First-principles data

## As≡Si3 in place of •C≡Si3 near the {0001} 4H-SiC–SiO₂ interface, interface 2 (SiO₂ on the carbon face, (000-1), of 4H-SiC), 1.0 Å into the 4H-SiC
DFT (r2SCAN) results
remark: one site in one model; not checked against measurements
passivation reaction energy (negative if exothermic) exchanging atoms with grey As and graphite (Fermi level at mid-gap of 4H-SiC): -0.24 eV